Within DFT (PBEsol), a neutral O vacancy (site 8 of 9) in La5LuO9 (P3m1) (45-atom cell, from the pure elements) is found to have a formation energy of 6.64 eV.
Within r²SCAN+D3(BJ), V_{Sr} (q = 0) (6-fold site) in Sr₄HfO₆ (R3̄c) (pure-element reservoirs, 44-atom supercell) is found to have a formation energy of 7.30 eV.